With HSEsol, we obtain for PdAuZn (No. 8) a D(E) averaged from about 0.2 eV below to about 0.2 eV above E_F of 0.183 states/eV per atom.

Calculations on AlGeSb (No. 164) (in the unit cell of GaGeSb) with r²SCAN yield a D(E) averaged from about 0.2 eV below to about 0.2 eV above E_F of 0.055 states/eV per atom.